When the reaction Zr(HCOO)* + F* + HCOOH(g) → Zr(HCOO)2* + HF(g) at a top Zr atom (originally bonded to 6 F; already out on the surface, 6.4 Å from its lattice site) on fluorinated m-ZrO2(-111), F areal density 18.0 × 10¹⁴ cm⁻² (rebuilt surface, 1.33 nm² simulation cell) is calculated with rev-vdW-DF2//r2SCAN+rVV10 (remark: not checked against measurements; includes a rearrangement of the surface; the surface has many rebuilt forms, and lower ones may exist; the surface is metastable, as it has a lower form), the reaction energy ΔE for taking up the ligand is -0.26 eV.

We ran ωB97M-V//r2SCAN+rVV10 on the reaction Al(CH3)2* + F* + Al(CH3)3(g) → Al(CH3)3* + AlF(CH3)2(g) at a top Al atom (originally bonded to 6 F) on α-AlF3(01-12) at its sixfold site (1.92 nm² cell) (remark: not checked against measurements) and found that its reaction energy ΔE for taking up the ligand is 0.65 eV.

We ran rev-vdW-DF2//r2SCAN+rVV10 on the reaction Zr(OCH3)3* + F* + CH3OH(g) → Zr(OCH3)4* + HF(g) at the added Zr atom (originally bonded to 6 F) on β-ZrF4(100) plus one ZrF4 formula unit (1.54 nm² slab cell) (remark: not checked against measurements) and found that its reaction energy ΔE for taking up the ligand is 0.27 eV.

We ran RPBE//r2SCAN+rVV10 on the reaction Zr* + F* + SiI4(g) → ZrI* + SiFI3(g) at a top Zr atom (originally bonded to 6 F) on non-crystalline ZrF4 (1.39 nm² slab cell) (remark: not checked against measurements; one site of one small amorphous model) and found that its reaction energy ΔE for taking up the ligand is 0.01 eV.

When the reaction Al* + F* + Hdmae(g) → Al(dmae)* + HF(g) (dmae = 2-dimethylaminoethoxide) at a top Al atom (originally bonded to 3 F and 3 O) on α-Al2O3(0001) slab with a fluorinated surface holding 10.2 F per nm² (rebuilt surface, 1.37 nm² simulation cell) is calculated with rev-vdW-DF2//r2SCAN+rVV10 (remark: not checked against measurements; the surface has many rebuilt forms, and lower ones may exist), the reaction energy ΔE for taking up the ligand is -2.10 eV.